La2Au6Al [P-3m1] by r2SCAN meta-GGA -> shear elastic modulus 24.0 GPa, E 66.7 GPa, Poisson ratio 0.39, D_calc 12.7 g/cm^3, bulk modulus 98.2 GPa, universal elastic anisotropy (AU) 0.61
ScZrTi2Sb2 [I4mm] by r2SCAN meta-GGA -> Sc-site Vzz -2.43 ×10²¹ V/m², EFG asymmetry parameter η at the Sc site 0.09, magnitude of the Sc quadrupole coupling constant 12.9 MHz, highest NQR transition frequency for Sc 2.77 MHz, Zr-site Vzz -6.50 ×10²¹ V/m², EFG asymmetry parameter η at the Zr site 0.07